Computed values

formula & symmetry & case & functional & calculated band gap [eV] \\
\hline
Ca2CdSbBr3 & P4/mmm & - & GGA-PBEsol & 0.00 \\
CdHgTe2 & Pnma & (001) surface, 12.0 Å film & HSE & 1.50 \\
monoclinic BaCuAgO$_{2}$ & C2/c & - & HSE03 & 2.95 \\
CuAgAl2S3Te & P1 & - & HSE & 2.50 \\
orthorhombic TlGeI$_{3}$ & Pnma & (010) facet, 4.3 Å thick & GGA-PBEsol & 2.43 \\
monoclinic MoCrAs$_{2}$P$_{2}$ & Cm & - & DFT-LDA & 0.00 \\
rhombohedral NiGeO$_{3}$ & R$\bar{3}$ & (0001) facet, 18.2 Å thick & HSE & 4.26 \\
Mg6Ir2Ag & P-3m1 & (11-20) surface, 9.1 Å film & HISS & 0.00 \\
LiSrAs & Pnma & - & DFT-LDA & 0.99 \\
monoclinic Sr$_{3}$In$_{4}$Ge$_{2}$ & C2/m & (010) facet, 4.6 Å thick & HSE & 0.00 \\
monoclinic Ag$_{4}$ZnIn$_{2}$ & C2/m & - & HSE12s & 0.00 \\
orthorhombic YCo$_{2}$AlC & Cmcm & (100) facet, 3.8 Å thick & HSE & 0.00 \\
orthorhombic TaPt$_{2}$Ni & Pmmn & (100) facet, 4.4 Å thick & BLYP & 0.00 \\
double perovskite La$_{2}$NiTiO$_{6}$ & - & (010) facet, 8.3 Å thick & r2SCAN+rVV10 & 1.88 \\
monoclinic CoNi$_{2}$Se$_{4}$ & C2/m & (001) facet, 10.6 Å thick & r²SCAN & 0.00 \\
tetragonal LuCo$_{2}$Ge$_{2}$ & I4/mmm & (100) facet, 3.9 Å thick & HSE & 0.00 \\